Simulation summary

tetragonal Pt$_6$Sb in P4/mmm, #123 | r2SCAN meta-GGA | incompressibility: 218 GPa
tetragonal TaTe in P4/nmm, #129 | r2SCAN+rVV10 | ΔE$_f$: -0.14 eV per atom
hexagonal Ti$_5$P$_3$H in P6$_3$/mcm, #193 | r2SCAN meta-GGA | ΔE$_f$: -1.13 eV per atom
La5Ir2 in C2/c | DFT (PBE) | mean atomic volume: 30.7 Å³ per atom
tetragonal SnMo$_4$O$_6$ in P4/mbm, #127 | r2SCAN meta-GGA | calculated VBM–CBM gap: 0.00 eV
tetragonal Ba$_2$ClF$_3$ in P4/nmm, #129 | DFT (PBEsol) | mean atomic volume: 20.9 Å³ per atom
Gd3InC in Pm-3m | r2SCAN meta-GGA | mean atomic volume: 24.7 Å³ per atom
TlSrPbTaO6 in R3 | r2SCAN meta-GGA | bulk modulus (K): 115 GPa | shear modulus μ: 45 GPa | modulus of elasticity in tension: 119 GPa